{"compound": "RhAl", "space_group": "Pm-3m", "system": "dissolved K, rich limits set by the pure elements or spontaneous vacancies, ignoring other compounds", "method": "RPBE on r2SCAN geometries", "remark": "the same calculation in r2SCAN missed its lab check; may not be converged with the cell's size; this route is in doubt", "equilibrium E_a for Rh-vacancy-assisted diffusion from the ground-state site, Rh-rich [eV]": 7.41, "Al-rich equilibrium activation enthalpy of diffusion via V_Rh, with its most stable site as the zero of energy [eV]": 2.72}